Calculated properties

Li2TeBr6 (No. 162) by r2SCAN+D3(BJ) -> hole conductivity effective mass (directional harmonic mean) 1.758 m₀, maximum phonon frequency at Γ (simulation cell) 273.9 cm-1